According to optB88-vdW//rev-vdW-DF2, the reaction TaH3(Cp)* → TaH2(Cp)* + H* on N-terminated ε-TaN(10-11) (remark: the same calculation in rev-vdW-DF2 missed its lab check) has an activation barrier from the adsorbed reactant of 0.58 eV.
At the rev-vdW-DF2 level, the loss of one H atom from adsorbed Mo(CH2CHCHCH2)3 to the Mo(110) surface, leaving Mo(CH2CHCHCH2)2(CH2CHCCH2)* and H* (remark: this method missed its lab check) shows an activation barrier from the adsorbed reactant of 0.49 eV and an energy of the transition state relative to the gas-phase reactant of -5.72 eV.
At the RPBE//rev-vdW-DF2 level, BH3(a) → BH2(a) + H(a) on the Rh(111) surface with a preadsorbed chlorine density of 7.0 atoms/nm² (slab area 1.01 × 10⁻¹⁴ cm² per cell) shows an activation barrier from the adsorbed reactant of 0.02 eV, a reverse activation barrier from the separately adsorbed products of 0.30 eV and an energy of the transition state less that on the clean surface, both relative to the gas of 1.32 eV.
At the r2SCAN+rVV10//rev-vdW-DF2 level, the loss of one F atom from adsorbed SiHF3 to the W(110) surface, leaving SiHF2* and F* (remark: the same calculation in rev-vdW-DF2 missed its lab check; it probably has a faster way to split; the saddle is mainly another motion than the bond's breaking) shows an activation barrier from the adsorbed reactant of 0.16 eV and an energy of the transition state relative to the gas-phase reactant of -0.16 eV.
According to optB88-vdW//rev-vdW-DF2, the reaction Ru(dmpd)* → Ru(CH3C(CH)CHC(CH2)CH3)* + H* on Ru(0001) (dmpd: 2,4-dimethylpentadienyl) (remark: the same calculation in rev-vdW-DF2 missed its lab check) has an activation barrier from the adsorbed reactant of 0.48 eV.
At the rev-vdW-DF2 level, the dissociation step *CHNH → *CH + *NH on the (111) facet of Ir (remark: this method missed its lab check) shows an activation barrier from the adsorbed reactant of 1.37 eV.
At the RPBE//rev-vdW-DF2 level, the surface reaction CH2C(ads) → CH2(ads) + C(ads) on Si-terminated PtSi(011) (lattice constants b < a < c) (remark: the surface itself rearranges) shows an activation barrier from the adsorbed reactant of 2.54 eV.
According to RPBE//rev-vdW-DF2, dissociation of adsorbed HCHO into adsorbed CH2 and an adsorbed O atom on Si-terminated MnP-type RhSi(011) (axes b < a < c) has an activation barrier from the adsorbed reactant of 1.21 eV and an energy of the transition state relative to the gas-phase reactant of 0.25 eV.
At the r2SCAN+rVV10//rev-vdW-DF2 level, the reaction Al(C2H5)2Cl* → Al(C2H5)2* + Cl* on Al-terminated θ-CuAl2(001) (remark: the same calculation in rev-vdW-DF2 missed its lab check) shows an activation barrier from the adsorbed reactant of 0.35 eV and an energy of the transition state relative to the gas-phase reactant of -1.24 eV.
According to rev-vdW-DF2, dissociation of adsorbed SiH2I2 into SiHI2* and H* on Si-terminated CoSi2(111) (remark: this method missed its lab check; the saddle is mainly another motion than the bond's breaking) has an activation barrier from the adsorbed reactant of 0.33 eV and an energy of the transition state relative to the gas-phase reactant of -0.20 eV.
At the rev-vdW-DF2 level, the reaction CH3CC* → CH2CC* + H* on Si-terminated C49-TiSi2(021) (axes a < c < b) (remark: this method missed its lab check) shows an activation barrier from the adsorbed reactant of 1.09 eV.
At the optB88-vdW//rev-vdW-DF2 level, the surface reaction Ni(CH3C(O)CHC(CH2)O)(acac)(ads) → Ni(acac)(ads) + CH3C(O)CHC(CH2)O(ads) on the Ni/Si termination of NiSi(111) (acac: acetylacetonate) (remark: the same calculation in rev-vdW-DF2 missed its lab check; close to its periodic image, so may depend on the cell's size; the surface itself rearranges; the barrier may be too low, as DFT didn't follow the whole path) shows an activation barrier from the adsorbed reactant of 0.64 eV.
According to rev-vdW-DF2, dissociation of adsorbed SiBr2Cl into SiBrCl* and Br* on Si-terminated Mo3Si(110) (remark: this method missed its lab check) has an activation barrier from the adsorbed reactant of 0.20 eV.
According to optB88-vdW//rev-vdW-DF2, dissociation of adsorbed SiHN(CH3)2 into SiN(CH3)2* and H* on Si-terminated t-WSi2(112) (tetragonal) (remark: the same calculation in rev-vdW-DF2 missed its lab check; the surface itself rearranges; the barrier may be too low, as DFT didn't follow the whole path) has an activation barrier from the adsorbed reactant of 0.84 eV.
According to RPBE//rev-vdW-DF2, the reaction Hf(HBr)(NH)Br2* → Hf(NH)Br2* + HBr* on Hf/N-terminated HfN(100) (remark: freeing the products takes more than this barrier; a reactant or product has no intact minimum; further bonds break past the saddle) has an activation barrier from the adsorbed reactant of 0.02 eV.
At the r2SCAN+rVV10//rev-vdW-DF2 level, the reaction Al(CH3CH(CH2)CH3)(Me-amd)* → Al(CH3CH(CH2)CH3)* + Me-amd* on Al-terminated RuAl(100) (Me-amd: N,N'-dimethylacetamidinate) (remark: the same calculation in rev-vdW-DF2 missed its lab check) shows an activation barrier from the adsorbed reactant of 0.73 eV.